DFT results

## ordered Hf0.875Zr0.125C in No. 12, at 2.5 GPa
optB86b-vdW results
DOS within ~0.4 eV of EF: 0.143 states/eV per atom

## Ir3O8Ti in No. 65
SCAN results
DOS within ~0.4 eV of EF: 0.392 states/eV per atom

## N2TaTi in No. 8, Imm2 order with 62% unlike pairs
DFT-LDA results
DOS within ~0.4 eV of EF: 0.576 states/eV per atom

## Al3B5N8 in No. 156, at 1 GPa
PBE+D3(BJ) results
DOS within ~0.4 eV of EF: 0.184 states/eV per atom

## Ni7PdSi8 in No. 6, +0.5% biaxial strain in the (010) plane
DFT (PBE) results
DOS within ~0.4 eV of EF: 0.306 states/eV per atom
E_strained − E_unstrained: 0.078 meV per atom
⟨σ∥⟩ (tension positive): 0.279 GPa

## AlBP2 in No. 187, at 4.5 GPa
PBEsol+D3(BJ) results
DOS within ~0.4 eV of EF: 0.282 states/eV per atom

## Al4TaTi in No. 74, -1.5% uniaxial strain along [010]
DFT (PBEsol) results
DOS within ~0.4 eV of EF: 0.457 states/eV per atom
E_strained − E_unstrained: 1.833 meV per atom
uniaxial stress (+ tensile, − compressive): -2.616 GPa

## NbS8Sn3 in No. 6
rev-vdW-DF2 results
remark: doubtful
DOS within ~0.4 eV of EF: 0.179 states/eV per atom

## In in No. 12
revPBE+D3(BJ) results
DOS within ~0.4 eV of EF: 0.467 states/eV per atom

## Pt2TaTe8W in No. 10
r2SCAN meta-GGA results
remark: doubtful: it relaxed to a cell whose proportions differ from the given one's by over 8%
DOS within ~0.4 eV of EF: 0.527 states/eV per atom

## Ge2Ni5Pt3Si2 in No. 156
DFT (PBE) results
DOS within ~0.4 eV of EF: 0.427 states/eV per atom

## spinel CoNi2S4, at 4 GPa
DFT (PBEsol) results
DOS within ~0.4 eV of EF: 0.481 states/eV per atom

## ReTe2 in Pa-3
DFT (PBE) results
remark: doubtful
DOS within ~0.4 eV of EF: 1.016 states/eV per atom

## Co2Ge8Ni3Pd3 in No. 6, +0.8% biaxial strain in the (100) plane
DFT (PBEsol) results
DOS within ~0.4 eV of EF: 0.397 states/eV per atom

## WMo6CrN8 in Pm, -2% biaxial strain in the (001) plane
DFT-LDA results
DOS within ~0.4 eV of EF: 0.437 states/eV per atom
E_strained − E_unstrained: 19.61 meV per atom
⟨σ∥⟩ (tension positive): -16.93 GPa

## NbSe4W in No. 12, +2% biaxial strain in the (100) plane, other dimensions held
r2SCAN meta-GGA results
remark: doubtful
DOS within ~0.4 eV of EF: 0.430 states/eV per atom

## ordered Hf0.25Ti0.75Si in No. 6
WC results
DOS within ~0.4 eV of EF: 0.392 states/eV per atom

## C5GeSi6 in No. 8, -1.5% biaxial strain in the (010) plane
DFT (PBEsol) results
DOS within ~0.4 eV of EF: 0.100 states/eV per atom
⟨σ∥⟩ (tension positive): -7.117 GPa

## AsIW in No. 6
r2SCAN+rVV10 results
DOS within ~0.4 eV of EF: 0.446 states/eV per atom

## RuCo4Si10 in Immm, +0.75% biaxial strain in the (001) plane
DFT (PBE) results
DOS within ~0.4 eV of EF: 0.424 states/eV per atom
E_strained − E_unstrained: 1.052 meV per atom
⟨σ∥⟩ (tension positive): 1.560 GPa

## WNbS3Se in Cm
PBE+D3(BJ) results
DOS within ~0.4 eV of EF: 0.427 states/eV per atom

## cubic CuSe2
r2SCAN meta-GGA results
DOS within ~0.4 eV of EF: 0.551 states/eV per atom

## Ru3RhAl4 in P4/mmm, P4/mmm order with 50% unlike pairs
LDA (VWN) results
remark: doubtful
DOS within ~0.4 eV of EF: 0.593 states/eV per atom

## Al6CoRhRu4 in No. 99, +0.75% biaxial strain in the (001) plane
WC results
DOS within ~0.4 eV of EF: 0.551 states/eV per atom